DFT results

Y2Al5GaN8 in No. 123 by HSE06+D3(BJ)-ATM => computed band-gap energy 3.1 eV
InB2N3 in No. 42 by HSEsol => computed band-gap energy 3.1 eV
Cd3CTe in Pmmm, at 2 GPa by PBE => computed band-gap energy 0.0 eV
AgBiO2 in No. 99 by HSEsol => computed band-gap energy 1.0 eV
1T-HfSe2 in P-3m1 by r2SCAN => computed band-gap energy 0.6 eV [expt.: band gap = 1.13 eV (n-type)]
GaAl2PAs2 in No. 8, -1.5% equibiaxial strain in (001) by HSE06 => computed band-gap energy 1.9 eV
Al5GaSb6 in No. 157 by vdW-DF-C09 => computed band-gap energy 0.8 eV
Sr2PdO3 in No. 71 by PBE => computed band-gap energy 0.2 eV